| Crystal | Symmetry | Theory | Result |
|---|---|---|---|
| TiSrN₂ | P4/nmm, tetragonal | r2SCAN + SOC | valence spin splitting 0.00 meV; valence spin splitting coefficient α 0.00 eV Å; conduction spin splitting 0.00 meV; conduction spin splitting coefficient α 0.00 eV Å |
| CuGa2AsS2 | I-4m2 | r2SCAN + SOC | valence spin splitting 0.00 meV; conduction spin splitting 0.00 meV; conduction spin splitting coefficient α 0.17 eV Å |
| Sr5Nb4O15 | P-3c1 | r2SCAN + SOC | valence spin splitting 0.00 meV; valence spin splitting coefficient α 0.00 eV Å; conduction spin splitting 0.00 meV; conduction spin splitting coefficient α 0.00 eV Å |
| NpTh₂K₃N₆ | C2/m, monoclinic | r2SCAN + SOC | valence spin splitting 0.00 meV; valence spin splitting coefficient α 0.00 eV Å; conduction spin splitting 0.00 meV; conduction spin splitting coefficient α 0.00 eV Å |
| NbSrKSe₄ | P2₁/m, monoclinic | r2SCAN + SOC | valence spin splitting 0.00 meV; valence spin splitting coefficient α 0.00 eV Å; conduction spin splitting 0.00 meV; conduction spin splitting coefficient α 0.00 eV Å |
| KCsC₄N₆ | C2/c, monoclinic | r2SCAN + SOC | valence spin splitting 0.00 meV; valence spin splitting coefficient α 0.00 eV Å; conduction spin splitting 0.00 meV; conduction spin splitting coefficient α 0.00 eV Å |
| RbAl(SeO4)2 | P-3 | r2SCAN + SOC | valence spin splitting 0.00 meV; valence spin splitting coefficient α 0.00 eV Å; conduction spin splitting 0.00 meV; conduction spin splitting coefficient α 0.00 eV Å |
| RbAgThSe3 | Cmcm | r2SCAN + SOC | valence spin splitting 0.00 meV; valence spin splitting coefficient α 0.00 eV Å; conduction spin splitting 0.00 meV; conduction spin splitting coefficient α 0.00 eV Å |
| Y₃FrF₁₀ | Fm-3m, cubic | r2SCAN + SOC | valence spin splitting 0.00 meV; valence spin splitting coefficient α 0.00 eV Å; conduction spin splitting 0.00 meV; conduction spin splitting coefficient α 0.00 eV Å |
| C15H17NO | P21 | r2SCAN + SOC | valence spin splitting 0.00 meV; conduction spin splitting 0.00 meV |
| SnSrCl₄ | I-4m2, tetragonal | r2SCAN + SOC | valence spin splitting 0.00 meV; conduction spin splitting 9 meV; conduction spin splitting coefficient α 0.28 eV Å |
| TiK₂Cs₂O₄ | I-42m, tetragonal | r2SCAN + SOC | valence spin splitting 0.00 meV; conduction spin splitting 0.00 meV |
| SrSn2Se3 | P-3m1 | r2SCAN + SOC | valence spin splitting 0.00 meV; valence spin splitting coefficient α 0.00 eV Å; conduction spin splitting 0.00 meV; conduction spin splitting coefficient α 0.00 eV Å |
| SnTl₂SeS | P2₁/m, monoclinic | r2SCAN + SOC | valence spin splitting 0.00 meV; valence spin splitting coefficient α 0.00 eV Å; conduction spin splitting 0.00 meV; conduction spin splitting coefficient α 0.00 eV Å |
| VRb₂O₂F₃ | Pnma, orthorhombic | r2SCAN + SOC | valence spin splitting 0.00 meV; valence spin splitting coefficient α 0.00 eV Å; conduction spin splitting 0.00 meV; conduction spin splitting coefficient α 0.00 eV Å |
| CaCu2SnS4 | I-42m | r2SCAN + SOC | valence spin splitting 15 meV; valence spin splitting coefficient α 0.18 eV Å; conduction spin splitting 0.00 meV |
| C₄H₁₄CaN₂O₇ | P-1, triclinic | r2SCAN + SOC | valence spin splitting 0.00 meV; valence spin splitting coefficient α 0.00 eV Å; conduction spin splitting 0.00 meV; conduction spin splitting coefficient α 0.00 eV Å |
| MoSeS | P-3m1 | r2SCAN + SOC | valence spin splitting 0.00 meV; valence spin splitting coefficient α 0.00 eV Å; conduction spin splitting 0.00 meV; conduction spin splitting coefficient α 0.00 eV Å |
| AlLiAs₂O₇ | C2, monoclinic | r2SCAN + SOC | valence spin splitting 1 meV; conduction spin splitting 0.00 meV |
| UCdPb₂O₆ | P2₁/c, monoclinic | r2SCAN + SOC | valence spin splitting 0.00 meV; valence spin splitting coefficient α 0.00 eV Å; conduction spin splitting 0.00 meV; conduction spin splitting coefficient α 0.00 eV Å |
| CuInZrSe3 | P21/m | r2SCAN + SOC | valence spin splitting 0.00 meV; valence spin splitting coefficient α 0.00 eV Å; conduction spin splitting 0.00 meV; conduction spin splitting coefficient α 0.00 eV Å |
| LiSbS₂ | R-3, rhombohedral | r2SCAN + SOC | valence spin splitting 0.00 meV; valence spin splitting coefficient α 0.00 eV Å; conduction spin splitting 0.00 meV; conduction spin splitting coefficient α 0.00 eV Å |
| K2LiNbO4 | C2/m | r2SCAN + SOC | valence spin splitting 0.00 meV; valence spin splitting coefficient α 0.00 eV Å; conduction spin splitting 0.00 meV; conduction spin splitting coefficient α 0.00 eV Å |
| NaYPO₄F | C2/m, monoclinic | r2SCAN + SOC | valence spin splitting 0.00 meV; valence spin splitting coefficient α 0.00 eV Å; conduction spin splitting 0.00 meV; conduction spin splitting coefficient α 0.00 eV Å |
| RbLuSe₂O₈ | C2/m, monoclinic | r2SCAN + SOC | valence spin splitting 0.00 meV; valence spin splitting coefficient α 0.00 eV Å; conduction spin splitting 0.00 meV; conduction spin splitting coefficient α 0.00 eV Å |
| ZrSc₃K₃S₈ | R-3m, rhombohedral | r2SCAN + SOC | valence spin splitting 0.00 meV; valence spin splitting coefficient α 0.00 eV Å; conduction spin splitting 0.00 meV; conduction spin splitting coefficient α 0.00 eV Å |
| Hf2Pd2InBi | I-42d | r2SCAN + SOC | valence spin splitting 36 meV; valence spin splitting coefficient α 0.14 eV Å; conduction spin splitting 12 meV; conduction spin splitting coefficient α 0.29 eV Å |
| ordered MgTe₀.₇₅Se₀.₂₅ | P-4m2, tetragonal | r2SCAN + SOC | valence spin splitting 0.00 meV; conduction spin splitting 0.00 meV |
| TiPbSr₂O₆ | P2₁/c, monoclinic | r2SCAN + SOC | valence spin splitting 0.00 meV; valence spin splitting coefficient α 0.00 eV Å; conduction spin splitting 0.00 meV; conduction spin splitting coefficient α 0.00 eV Å |
| HfCu₂Cs₂S₄ | C2/m, monoclinic | r2SCAN + SOC | valence spin splitting 0.00 meV; valence spin splitting coefficient α 0.00 eV Å; conduction spin splitting 0.00 meV; conduction spin splitting coefficient α 0.00 eV Å |
| BaAg2Ta2O7 | I4/mmm | r2SCAN + SOC | valence spin splitting 0.00 meV; valence spin splitting coefficient α 0.00 eV Å; conduction spin splitting 0.00 meV; conduction spin splitting coefficient α 0.00 eV Å |
| AlAg₂F₅ | Cmcm, orthorhombic | r2SCAN + SOC | valence spin splitting 0.00 meV; valence spin splitting coefficient α 0.00 eV Å; conduction spin splitting 0.00 meV; conduction spin splitting coefficient α 0.00 eV Å |